Simulation summary

| Formula | Functional | Remark | E_th (thermochemical, 0 K) [eV] |
|---|---|---|---|
| gas-phase dissociative electron attachment e⁻ + YEt2(OH) → YEt(OH)⁻ + C2H5 | r2SCAN-D4//ωB97X-D3(BJ) | not checked against measurements | 1.83 |